| compound | case | method | Bader charge of one Zr atom 2.3 Å from the defect center (lower value of the 2 types at that distance) [e] | net Bader charge of one zirconium atom located 2.3 Å from the center of the defect, for the higher-valued of 2 kinds of site there [e] | Bader charge on a single O atom at 2.3 Å from the defect centre [e] | Bader charge on a single O atom at 2.4 Å from the defect centre [e] | Bader charge on a single O atom at 2.6 Å from the defect centre [e] | Bader charge on a single O atom at 2.8 Å from the defect centre [e] |
|---|---|---|---|---|---|---|---|---|
| m-ZrO<sub>2</sub> | C<sub>O</sub>–Ca<sub>Zr</sub> complex, charge state -2, at the O site coordinated by 3 Zr at 2.05–2.16 Å | r2SCAN | 2.44 | 2.51 | -1.37 | -1.30 | -1.34 | -1.31 |